DFT results

LDA gives K2C4N4IBr in C2/m (remark: doubtful: it includes the strain energy of another functional's geometry) an E_form of 0.06 eV per atom.
r²SCAN+D4 predicts that a neutral mercury-on-silver antisite (Hg_Ag) (site 1 of 2) in tetragonal HgAg2I4 (35-atom simulation cell) has a total spin moment m_s of the cell of 0.999 μB and a largest local magnetic moment (spin contribution) of 0.336 μB.
HSE06 gives Cd substituting for Mg in MgPtAgGa in F-43m (1 in 8) a substitutional energy of 0.98 eV.
r²SCAN+rVV10 gives the (101) face of Ga4Cr2Sc in I4/mmm (11.8 Å thick layer) (remark: doubtful) an electron work function of 4.71 eV.
r²SCAN+SOC gives Pd substituting for Au in Ca2PtAu in P4/mmm (1 in 8) a mean density of states in a window of roughly ±0.4 eV centred on E_F of 0.415 states/eV per atom.
r2SCAN gives Hf5VC2N4 in P3m1 a lattice constant a of 3.189 Å and a lattice constant c of 15.51 Å.
PBEsol gives a neutral antimony vacancy (V_Sb) in RhZr6Sb2 in P31m (27-site supercell, all Δμ = 0 relative to the elemental phases) an energy of formation of 4.46 eV.
r2SCAN gives a (100)-oriented film of Sn4Au3 (~8 Å thick, indexed on the ordered crystal's axes, outermost Sn replaced by Bi) a mean density of states in a window of roughly ±0.2 eV centred on E_F of 0.455 states/eV per atom.